Computed values

According to PBE0-D3(BJ)/SMD//B3LYP-D4, hydrolytic Si–O cleavage facilitated by aqueous ethylenediamine in a Si(OSiH₃)₂F-OSiH₃ cluster representing SiO₂ (microsolvated by 3 extra waters, 1 mol/L etchant, associative route) (remark: this method missed its lab check) has a Gibbs energy barrier at 25 °C (largest rise from the reactants or any minimum reached first) of 45.7 kJ/mol and a log10 of the Eyring rate per bond in s⁻¹ (25 °C, 1 mol/L of etchant) of 4.8.
At the CCSD(T)//ωB97X-D3(BJ) level, the gas-phase bond fission of IrH₂F yielding IrH₂ + F (remark: not checked against measurements) shows a bond dissociation energy at 0 K of 4.01 eV.
According to GGA-PBEsol, Hf2 In1 Pd2 [P4/mbm, #127] (r2SCAN-relaxed structure) has a ballistic conductance per area (across the (001) plane) of 0.705 ×10¹⁵ S/m², a ballistic conductance per area (across the (100) plane) of 0.298 ×10¹⁵ S/m², a ballistic conductance per area (across the (110) plane) of 0.274 ×10¹⁵ S/m², a ballistic conductance per area (across the (101) plane) of 0.654 ×10¹⁵ S/m² and a ballistic conductance per area (across the (111) plane) of 0.617 ×10¹⁵ S/m².
At the HISS level, a silicon vacancy near the interface between SiO₂ and Si₀.₇₅Ge₀.₂₅(110) strained to the Si lattice (4.5 Å deep in Si₀.₇₅Ge₀.₂₅ from interface 2, site coordinated by 1 Ge and 3 Si) (remark: one site in one model; one charge is only metastable; a broken-symmetry spin state; the same calculation in HSE06 missed its lab check) shows a transition level above valence band of Si0.75Ge0.25 (+1/0) of -0.09 eV.
At the r2SCAN+rVV10 level, a 4-atom Rh cluster on monolayer 1T-SnS2 (lowest flat-lying form) (remark: the flat form isn't level) shows a shortest Rh-Rh distance within the cluster of 2.56 Å, a shortest distance to a surface S atom of 2.15 Å, a net Bader charge on the cluster of 0.59 e, a net Hirshfeld spin moment on the cluster of 0.0 μB and an adhesion energy against the free cluster frozen in this shape (positive if bound) of 9.09 eV.
According to ωB97M-V//PBE0-D3(BJ), the gas-phase reaction Ni(CO)3(thf) → Ni(CO)2(thf) + CO (thf: tetrahydrofuran) (remark: this method missed its lab check) has a bond dissociation enthalpy at 298 K of 91.0 kJ/mol, a Gibbs energy of reaction at 298 K and 1 bar of 48 kJ/mol, a Gibbs energy of reaction at 500 K and 1 bar of 17 kJ/mol and a Gibbs energy of reaction at 700 K and 1 bar of -14 kJ/mol.
According to r2SCAN ΔSCF on r2SCAN+rVV10 geometries, an N atom (in C4H12NSi; bonded to 2 C and Si, and to Ti of the surface) of the adsorbed product of the step SiMe2(NMe2)2 → SiMe2(NMe2)* + NMe2* on clean TiN(100) surface (surface coverage 0.86 nm⁻²) (remark: its lab check passed, but had no case like this; the product may have lower forms; the hole is probably overscreened in this small cell) has a core-level N 1s binding energy (from the Fermi level, calibrated to one measured line) of 399.51 eV, a core-level N 1s binding-energy shift (relative to the substrate's own line) of 2.29 eV and a final-state (screening) part of the N 1s shift (relative to the substrate's own line) of 1.49 eV.
According to PBE0-D3(BJ), the gas-phase reaction Co(EtCp)2 → Co + [CH3][CH2][C]1[CH][CH][CH]([CH]2[CH][CH][CH][C]2[CH2][CH3])[CH]1 (remark: the same calculation in ωB97M-V missed its lab check on main-group barriers; the saddle lies below the separated products; a ground state's spin is unsure; a bond opens before this saddle, over an unknown barrier; the products need a change of spin) has an activation enthalpy at 298 K (one step) of 272.1 kJ/mol and an activation entropy at 298 K and 1 bar (one step) of -3 J/(mol K).